Simulation summary

a regular Si-O bond near the interface of SiO2 on the polar faces of 4H-SiC (model 4), 1.4 Å into the amorphous SiO2 from interface 1, the Si face, (0001), of 4H-SiC against SiO2, total charge 0, reaction: Si-O + H2 → Si-H + H-O | HISS + transition-state theory with a kT/h prefactor (remark: one path at one site in one model; not checked against measurements) | log10 of the forward rate constant (s⁻¹) from the ZPE-corrected barrier at 125 °C: -19.3 | log10 of the forward rate constant (s⁻¹) from the ZPE-corrected barrier at 400 °C: -5.9 | zero-point-corrected log10 of the reverse reaction rate in s⁻¹ at 125 °C: 1.4 | zero-point-corrected log10 of the reverse reaction rate in s⁻¹ at 400 °C: 6.3